OH-terminated amorphous SiO2 (4.1 OH nm⁻²), C atom (in a molecule with no bond to the surface; bonded to 3 H and Ga; C-Ga 1.96 Å) of intact adsorbed GaMe3, coverage 0.69 × 10¹⁴ cm⁻²
functional: r²SCAN ΔSCF on r²SCAN+rVV10 geometries
remark: not checked against measurements; one small patch, and a learned potential made the glass; the surface is metastable, as it has a lower form
C 1s core-level shift (CLS) referenced to C with 3 H and one Ga as bonded neighbors in the free TMGa molecule: -0.81 eV
initial-state part of the C 1s shift (relative to C bonded to 3 H and Ga in gaseous GaMe3): -0.14 eV
final-state (screening) part of the C 1s shift (relative to C bonded to 3 H and Ga in gaseous GaMe3): -0.67 eV

cluster of 5 Ni atoms on Al(111)
functional: r²SCAN+rVV10
remark: this method missed its lab check; reactions weren't searched for, so a lower one may exist
relative energy of the surface-bond-cleaving geometry versus the lowest-lying intact geometry: -3.54 eV

Ta-substituted 2H-WS2 (P63/mmc, 3.12% of W replaced, N_Ta = 5.7×10²⁰ cm⁻³), bulk layered structure, periodically repeated neutral impurities, r2SCAN+rVV10 lattice of the pure host, spin-orbit coupling not included
functional: r²SCAN on r²SCAN+rVV10 geometries
remark: the same calculation in HSE06 missed its lab check
calculated carrier-induced bandgap shift at matched hole density (undoped host, uniform neutralising background): 0.007 eV
optical effective mass m*_opt of the dopant-free host with as many holes and a uniform neutralizing background: 0.767 mₑ
bare plasma energy of the undoped host with the same number of holes in jellium: 1.02 eV

monoclinic HfO2 (P21/c), interstitial Rh, charge +3, atom: Hf with 7 O at 2.03 to 2.29 Å and 1 Rh at 2.59 Å, 2.6 Å from the defect
functional: PBEsol ΔSCF on r²SCAN geometries
remark: such values missed their lab check, which had only other elements; the frozen core may make Hf's shifts 10 to 20% too large
ΔBE(Hf 4f) vs. defect-free bulk: 0.45 eV

amorphous silicon oxycarbide with 9% C and no H (modelled as Si42C10O64), reaction Si-O + H2 → Si-H + H-O of one molecule with one Si-O bond, at one 1.67 Å bond picked for a low transition state, with the attacked Si bonded to 4 O, and the leaving O to 2 Si at an angle of 158° to the bond
functional: r²SCAN+rVV10
remark: the glass is a bond-switching model
calculated band gap at Γ of the host cell before the molecule is added: 5.06 eV
calculated cell bandgap at the Γ point with the molecule adjacent, prior to reaction: 5.06 eV
calculated E_g (Γ point, TS): 5.09 eV
calculated Γ-point band gap of the product supercell: 5.12 eV

reaction Ir(MeCp)(cod)* + O* → Ir(cod)* + cyclo[C(CH3)(O)CHCHCHCH]* on Ir(111), cod: 1,5-cyclooctadiene
functional: r²SCAN+rVV10//rev-vdW-DF2
remark: this method puts whole depositions too far uphill
reaction energy at infinite separation of the adsorbed species: -2.66 eV

a-InGaZnO (In:Ga:Zn = 1:2:1), Zn atom (bonded to 4 O; 3.91 Å from the defect) at interstitial H (charge -1; as H on metal; nearest metals In at 1.8 Å, In at 2.6 Å, In at 3.2 Å, In at 3.4 Å and Ga at 3.4 Å)
functional: LAK on r²SCAN geometries
remark: such values missed their lab check; a learned potential made the glass; usually not the lowest form at this charge
C_Q (e²qQ/h) of ⁶⁷Zn: -15.4 MHz

otherwise H-covered Si(001)-2×1, reaction Si3H8(g) → SiH(SiH3)2* + H* (dissociative adsorption) at the two atoms of one dimer (bare Si and bare Si), 2.36 nm² cell
functional: transition-state theory on RPBE//r²SCAN+rVV10
remark: r2SCAN+rVV10 missed its lab check on barriers
log₁₀ of the rate of crossing the barrier from the gas, per free site, in s⁻¹, at p = 1 Torr and T = 400 °C: -2.4
log₁₀ of the rate of crossing the barrier from the gas, per free site, in s⁻¹, at p = 1 Torr and T = 600 °C: -1.6
log₁₀ of the rate of crossing the barrier from the gas, per free site, in s⁻¹, at p = 1 Torr and T = 800 °C: -1.1
log₁₀ of the rate of crossing the barrier from the gas, per free site, in s⁻¹, at p = 1 Torr and T = 1000 °C: -0.7

removal of one neutral oxygen atom from gaseous CrOCl3⁻ to leave CrCl3⁻
functional: ωB97M-V//ωB97X-D3(BJ)
remark: not checked against measurements; unsure, as CCSD(T) disagrees
reaction energy for dissociation at 0 K: 4.31 eV

a single Mn adatom on bare tetragonal W2N(001), of the β-Mo2N type
functional: RPBE
remark: the same calculation in r2SCAN+rVV10 missed its lab check on metal adatoms; the adatom is metastable, as it's lower once it enters or rearranges the surface; the surface is metastable, as it has a lower form
atomic adsorption energy with respect to the isolated atom (negative means binding): -2.658 eV

pristine Ru(0001), N atom (bonded to 3 H, and to Ru of the surface) of intact adsorbed NH3, coverage 0.99 × 10¹⁴ cm⁻²
functional: RPBE ΔSCF on r²SCAN+rVV10 geometries
N 1s binding energy (referenced to the Fermi level, calibrated to one measured line): 399.91 eV

interstitial molecular N2 in low-density amorphous InGaZnO4 (ρ = 5.24 g/cm³), site next to a void, relaxing at q = 0 to an N2 molecule with one N–Zn bond of 2.26 Å and no metal bond on the other N, Fermi level at the CBM, referenced to gas-phase N2
functional: HSE06 (relaxed in HSE06)
remark: a learned potential made the glass; not checked against measurements; without dispersion; one site in one model
E_f (q = 0): 0.21 eV